DFT results

formula & symmetry & theory & highest magnetic moment on any atom [μB] & spontaneous magnetization [T] & lowest energy among non-FM spin configurations, referenced to FM [meV per magnetic atom] \\
\hline
V2Mo5S13 & R3 & LDA & 1.47 & 0.00 & -2 \\
Gd₄K₆O₉ & P2/m, no. 10 & r²SCAN & 6.86 & 0.00 & -4 \\